Simulation summary

RPBE + Boltzmann transport gives CaPd5 [P6/mmm] (remark: the same calculation in r2SCAN missed its lab check) a ρa(673 K), phonon-limited of 53.5 μΩ·cm, a c-axis phonon-limited resistivity at 673 K of 41.3 μΩ·cm and an orientationally averaged phonon-limited resistivity at 673 K of 48.7 μΩ·cm.
PBEsol + Boltzmann transport predicts that β1-NiZn [P4/mmm] (remark: the same calculation in r2SCAN missed its lab check) has a ρa(673 K), phonon-limited of 11.4 μΩ·cm, a c-axis phonon-limited resistivity at 673 K of 5.63 μΩ·cm and an orientationally averaged phonon-limited resistivity at 673 K of 8.50 μΩ·cm.
PBEsol + Boltzmann transport predicts that Ta3AlC2 MAX phase (remark: the same calculation in r2SCAN missed its lab check) has a ρa(673 K), phonon-limited of 59.9 μΩ·cm, a c-axis phonon-limited resistivity at 673 K of 90.2 μΩ·cm and an orientationally averaged phonon-limited resistivity at 673 K of 67.5 μΩ·cm.
RPBE + Boltzmann transport gives hcp magnesium [P63/mmc] a ρa(673 K), phonon-limited of 10.2 μΩ·cm, a c-axis phonon-limited resistivity at 673 K of 8.54 μΩ·cm and an orientationally averaged phonon-limited resistivity at 673 K of 9.58 μΩ·cm.
r2SCAN + Boltzmann transport predicts that Hf2Si (dihafnium silicide) [I4/mcm] (remark: this method missed its lab check) has a ρa(673 K), phonon-limited of 75.4 μΩ·cm, a c-axis phonon-limited resistivity at 673 K of 29.4 μΩ·cm and an orientationally averaged phonon-limited resistivity at 673 K of 49.5 μΩ·cm.
r2SCAN + Boltzmann transport gives CrB-type nickel monoboride (remark: this method missed its lab check) a ρa(673 K), phonon-limited of 31.6 μΩ·cm, an electron-phonon resistivity at 673 K along [010] of 25.4 μΩ·cm, a c-axis phonon-limited resistivity at 673 K of 21.9 μΩ·cm and an orientationally averaged phonon-limited resistivity at 673 K of 25.7 μΩ·cm.
RPBE + Boltzmann transport predicts that niobium tin carbide MAX phase (remark: the same calculation in r2SCAN missed its lab check) has a ρa(673 K), phonon-limited of 34.6 μΩ·cm, a c-axis phonon-limited resistivity at 673 K of 74.0 μΩ·cm and an orientationally averaged phonon-limited resistivity at 673 K of 42.1 μΩ·cm.
r2SCAN+SOC + Boltzmann transport gives Ta3Be2 [P4/mbm] (remark: the same calculation in r2SCAN missed its lab check; the phonons aren't converged; the mean free path is too short for Boltzmann transport to be reliable) a ρa(673 K), phonon-limited of 102 μΩ·cm, a c-axis phonon-limited resistivity at 673 K of 53.1 μΩ·cm and an orientationally averaged phonon-limited resistivity at 673 K of 77.9 μΩ·cm.
RPBE + Boltzmann transport gives hcp zinc [P63/mmc] a ρa(673 K), phonon-limited of 17.1 μΩ·cm, a c-axis phonon-limited resistivity at 673 K of 23.9 μΩ·cm and an orientationally averaged phonon-limited resistivity at 673 K of 18.9 μΩ·cm.
PBEsol + Boltzmann transport gives YNi4B [P6/mmm] (remark: the same calculation in r2SCAN missed its lab check) a ρa(673 K), phonon-limited of 70.9 μΩ·cm, a c-axis phonon-limited resistivity at 673 K of 24.6 μΩ·cm and an orientationally averaged phonon-limited resistivity at 673 K of 43.6 μΩ·cm.